Computed values

Formula; Case; Functional; Remark; Energy relative to AbC AbbA stacking [meV per unit cell]; Perpendicular distance between facing atomic planes of neighbouring layers [Å]; Electrostatic potential jump from the vacuum below to the vacuum above [mV]; Rigid-layer shear (C) mode frequency [1/cm]; Rigid-layer breathing mode frequency [1/cm]
bilayer of GaSe-type Ga2SSe (S-Ga-Ga-Se from the bottom) on ZrS2 in AbC BccB stacking; stacking notation starts at the bottom, capitals mark anions, common in-plane lattice imposed on the layers; DFT-LDA; not checked against measurements; 25.16; 2.984; 262.9; 12.8; 33.8